First-principles data

MoPd3Ni (C2/c) was studied in PET-OMat-S (machine-learned potential), where its Voigt–Reuss–Hill shear modulus equals 78.01 GPa, its VRH-averaged elastic modulus E equals 206.7 GPa, its Voigt-Reuss-Hill Poisson ratio ν_VRH equals 0.325, its polycrystalline longitudinal sound velocity equals 5.227 km/s, its polycrystalline transverse sound velocity equals 2.663 km/s and its Debye temperature (elastic) equals 365.9 K.

Within BEEF-vdW, ReCl6 (P-31m) is found to have an average DOS within approximately ±0.2 eV of the Fermi level of 0.729 states/eV per atom, a spin polarization near E_F of 97.73 % and a maximum site-projected spin moment of 0.805 Bohr magnetons.